DFT results

Compound & System & Theory & Remark & Stable charge across the gap of amorphous InGa3Zn2O8 [e] \\
\hline
interstitial H near the interface of amorphous HfO2 on amorphous InGa3Zn2O8 & 1.4 Å into the amorphous InGa3Zn2O8 from interface 1, bonded to 1 O at charge +1, bonded to 1 In + 1 Zn at charge -1 & HSE & one site in one model; shallow levels aren't counted & 1 \\